Computed values

When K$_3$NaW$_2$O$_8$ (space group C2/c) is calculated with r2SCAN with the gap of HSE06, with independent particles, the largest principal static electronic refractive index n(0) is 1.71 and the E$_0$ (Wemple-DiDomenico model) is 10.3 eV. When K$_2$Mg$_2$Si$_2$O$_7$ (space group P-31m) is calculated with r2SCAN with the gap of HSE06, with independent particles, the largest principal static electronic refractive index n(0) is 1.65 and the E$_0$ (Wemple-DiDomenico model) is 13.9 eV.